Calculated properties

wurtzite AlN, O–H complex (O_N–H_i), charge 0
functional: r2SCAN
remark: such values missed their lab check
mean N 1s BE shift vs. defect-free bulk in the initial-state approximation (2 atoms 2.6 Å from the defect centre, lower-valued of 2 groups at this distance): -0.34 eV
mean N 1s BE shift vs. defect-free bulk in the initial-state approximation (2 atoms 2.6 Å from the defect centre, higher-valued of 2 groups at this distance): -0.11 eV
ΔEB(N 1s) w.r.t. perfect bulk (initial-state approx., 1 atom, 3.2 Å from defect center): 0.24 eV
ΔEB(N 1s) w.r.t. perfect bulk (initial-state approx., 1 atom, 3.5 Å from defect center): -0.12 eV
ΔEB(N 1s) w.r.t. perfect bulk (initial-state approx., 1 atom, 3.9 Å from defect center): 0.11 eV